Computed values

Crystal; Space group; Case; Functional; Remark; Result; observed
Ga5 N3 P2; R3m; -; PET-MAD-S 1.6 (machine-learned potential); -; "shear modulus (Hill average) 71.13 GPa; Young's modulus (Hill average) 179.7 GPa; elastic constant C11 219.1 GPa; elastic constant C12 65.42 GPa; elastic constant C13 74.05 GPa; elastic constant C33 283.4 GPa"; -
Mn3 V2; I4/mmm; -; PET-OMat-S (machine-learned potential); -; "shear modulus (Hill average) 104.3 GPa; Young's modulus (Hill average) 265.2 GPa; elastic constant C11 362.2 GPa; elastic constant C12 106.7 GPa; elastic constant C13 106.0 GPa; elastic constant C33 373.4 GPa"; -
Ca1 Cu1 Sr2; P4mm; -; SevenNet-0 (machine-learned potential); -; "shear modulus (Hill average) 8.55 GPa; Young's modulus (Hill average) 22.58 GPa; elastic constant C11 38.27 GPa; elastic constant C12 8.60 GPa; elastic constant C13 14.21 GPa; elastic constant C33 38.63 GPa"; -
Ba1 Cr1 F6; R-3; -; SevenNet-0 (machine-learned potential); -; "shear modulus (Hill average) 10.13 GPa; Young's modulus (Hill average) 23.58 GPa; elastic constant C11 22.50 GPa; elastic constant C12 0.08 GPa; elastic constant C13 10.02 GPa; elastic constant C33 24.36 GPa"; -
Al1 Pt6 Sc1; P4/mmm; -; PET-OMat-S (machine-learned potential); -; "shear modulus (Hill average) 75.67 GPa; Young's modulus (Hill average) 201.9 GPa; elastic constant C11 269.7 GPa; elastic constant C12 167.5 GPa; elastic constant C13 171.4 GPa; elastic constant C33 266.4 GPa"; -
Cu2 Y1 Zn3; Cmmm; -; PET-OMat-S (machine-learned potential); -; "shear modulus (Hill average) 40.81 GPa; Young's modulus (Hill average) 106.0 GPa; Poisson's ratio (Hill average) 0.299; longitudinal speed of sound in a polycrystal 4.494 km/s; transverse speed of sound in a polycrystal 2.407 km/s; elastic Debye temperature 316.3 K"; -
Al6 Ga1 N3 P4; R3m; -; PET-MAD-S 1.6 (machine-learned potential); -; "shear modulus (Hill average) 60.44 GPa; Young's modulus (Hill average) 152.5 GPa; elastic constant C11 178.2 GPa; elastic constant C12 53.34 GPa; elastic constant C13 64.00 GPa; elastic constant C33 258.0 GPa"; -
Ag2 Al1 B1 Se1 Te3; P1; -; PET-OMAD-S (machine-learned potential); -; "shear modulus (Hill average) 19.10 GPa; Young's modulus (Hill average) 51.48 GPa; highest zone-centre vibration of the computed cell 521.2 cm⁻¹; energy of mixing from Ag2AlBSe4 and Ag2AlBTe4 in the I-4 structure 7.486 meV/atom; Poisson's ratio (Hill average) 0.348; longitudinal speed of sound in a polycrystal 3.736 km/s"; -
Cr1 Hf2 Rh1; P4/mmm; -; PET-OMat-S (machine-learned potential); -; "shear modulus (Hill average) 62.45 GPa; Young's modulus (Hill average) 165.1 GPa; elastic constant C11 225.4 GPa; elastic constant C12 124.6 GPa; elastic constant C13 112.8 GPa; elastic constant C33 240.0 GPa"; -
Nb1 V1 W2; P4/mmm; -; SevenNet-l3i5 (machine-learned potential); -; "shear modulus (Hill average) 53.33 GPa; Young's modulus (Hill average) 149.8 GPa; elastic constant C11 347.8 GPa; elastic constant C12 238.6 GPa; elastic constant C13 224.1 GPa; elastic constant C33 293.3 GPa"; -
Hf1 O6 Ta1 Y1; P42nm; -; MACE-MPA-0+D3(BJ) (machine-learned potential); -; "shear modulus (Hill average) 83.35 GPa; Young's modulus (Hill average) 219.2 GPa; elastic constant C11 248.6 GPa; elastic constant C12 182.6 GPa; elastic constant C13 130.7 GPa; elastic constant C33 409.0 GPa"; -
Al1 Ga1 In1 N3; Cm; -; DFT (PBEsol); -; "shear modulus (Hill average) 88.08 GPa; Young's modulus (Hill average) 225.8 GPa; Poisson's ratio (Hill average) 0.282; Vickers hardness (empirical estimate) 13.30 GPa; longitudinal speed of sound in a polycrystal 7.116 km/s"; -
Mg1 S1 Se5 Zn5; Pm; -; MACE-MPA-0+D3(BJ) (machine-learned potential); -; "shear modulus (Hill average) 24.74 GPa; Young's modulus (Hill average) 65.70 GPa; Poisson's ratio (Hill average) 0.328; longitudinal speed of sound in a polycrystal 4.520 km/s; transverse speed of sound in a polycrystal 2.287 km/s; elastic Debye temperature 269.3 K"; -
MgHg3S2Se2; R3m; -; MACE-MPA-0 (machine-learned potential); -; "shear modulus (Hill average) 13.88 GPa; Young's modulus (Hill average) 37.72 GPa; elastic constant C11 69.03 GPa; elastic constant C12 35.47 GPa; elastic constant C13 29.37 GPa; elastic constant C33 73.44 GPa"; -
Ge3TiO8; Pmmm; -; r2SCAN meta-GGA; -; "shear modulus (Hill average) 135.0 GPa; Young's modulus (Hill average) 342.2 GPa; Poisson's ratio (Hill average) 0.267; longitudinal speed of sound in a polycrystal 8.674 km/s; transverse speed of sound in a polycrystal 4.890 km/s"; -
Hf1 Mo1 Ni6; P-6m2; -; PET-OMat-S (machine-learned potential); -; "shear modulus (Hill average) 83.27 GPa; Young's modulus (Hill average) 219.9 GPa; elastic constant C11 328.2 GPa; elastic constant C12 149.3 GPa; elastic constant C13 134.4 GPa; elastic constant C33 343.4 GPa"; -
In4Al2PBi5; P3m1; -; PET-OMAD-S (machine-learned potential); -; "shear modulus (Hill average) 14.53 GPa; Young's modulus (Hill average) 38.78 GPa; elastic constant C11 54.95 GPa; elastic constant C12 31.74 GPa; elastic constant C13 26.06 GPa; elastic constant C33 76.13 GPa"; -
gold(III) phosphate (AuPO4); C2/c; -; PET-OMAD-S (machine-learned potential); doubtful: it relaxed to a cell whose proportions differ from the given one's by over 8%; "shear modulus (Hill average) 13.63 GPa; Young's modulus (Hill average) 35.19 GPa; Poisson's ratio (Hill average) 0.291; longitudinal speed of sound in a polycrystal 2.888 km/s; transverse speed of sound in a polycrystal 1.568 km/s; elastic Debye temperature 213.2 K"; -
BC8 silicon; -; at 4 gigapascals; DFT (PBEsol); -; "shear modulus (Hill average) 62.81 GPa; Young's modulus (Hill average) 157.8 GPa; elastic constant C11 196.3 GPa; elastic constant C12 63.71 GPa; elastic constant C44 60.59 GPa; Poisson's ratio (Hill average) 0.256"; "Si (Fd-3m): Poisson's ratio = 0.223 (isotropic aggregate from single-crystal data); Si (Fd-3m) at ambient pressure: Young's modulus = 161 GPa (polycrystal); Si (phase not stated) at ambient pressure: shear modulus = 66.5 GPa (isotropic average)"
As2 Mg1 O6; P-31m; -; DFT (PBEsol); -; "shear modulus (Hill average) 83.00 GPa; Young's modulus (Hill average) 208.8 GPa; elastic constant C11 354.7 GPa; elastic constant C12 137.5 GPa; elastic constant C13 56.13 GPa"; -
Ga2 Se1 Y2; R-3m; -; PET-OMat-S (machine-learned potential); -; "shear modulus (Hill average) 49.09 GPa; Young's modulus (Hill average) 118.3 GPa; elastic constant C11 153.4 GPa; elastic constant C12 36.22 GPa; elastic constant C13 38.50 GPa; elastic constant C33 87.93 GPa"; -
As1 Br1 S1; P-1; -; vdW-DF3-opt2; doubtful: the cell is unstable against strain in DFT; "shear modulus (Hill average) 9.16 GPa; Young's modulus (Hill average) 24.33 GPa; Poisson's ratio (Hill average) 0.329"; -
Ru2 Si1 V1; P4/mmm; -; PET-MAD-S 1.6 (machine-learned potential); -; "shear modulus (Hill average) 110.9 GPa; Young's modulus (Hill average) 286.3 GPa; elastic constant C11 377.9 GPa; elastic constant C12 156.4 GPa; elastic constant C13 151.5 GPa; elastic constant C33 377.2 GPa"; -
Ba1 F2 Sr1; R-3m; -; DFT-LDA; -; "shear modulus (Hill average) 17.88 GPa; Young's modulus (Hill average) 48.00 GPa; elastic constant C11 80.69 GPa; elastic constant C12 40.14 GPa; elastic constant C13 34.37 GPa; elastic constant C33 77.32 GPa"; -